Simulation summary

formula; functional; remark; result
β-Al₀.₂₅In₀.₂₅Ga₁.₅O₃/β-Al₁.₅Ga₀.₅O₃ heterojunction grown on β-Al₀.₅Ga₁.₅O₃(001); a dielectric-dependent hybrid with spin–orbit coupling; this method failed a lab check: barrier for holes; valence band offset ΔE_v (positive if lower in β-Al₁.₅Ga₀.₅O₃) 0.351 eV
Al0.375Ga0.625N/In0.375Ga0.625N on In0.125Ga0.875N(0001); HSE06 with spin–orbit coupling; this method failed a lab check: barrier for holes; valence band offset ΔE_v (positive if lower in In₀.₃₇₅Ga₀.₆₂₅N) -0.491 eV
NaSbO3/KNbO3 on SrTiO3(001); a dielectric-dependent hybrid with spin–orbit coupling; -; "valence band offset ΔE_v (positive if lower in KNbO₃) -0.729 eV; theoretical bandgap of NaSbO₃ 3.31 eV; theoretical bandgap of KNbO₃ 2.98 eV"
GaN/In0.125Al0.875N on ZnO(0001); HSE06 with spin–orbit coupling; this method failed a lab check: barrier for holes; valence band offset ΔE_v (positive if lower in In₀.₁₂₅Al₀.₈₇₅N) 0.416 eV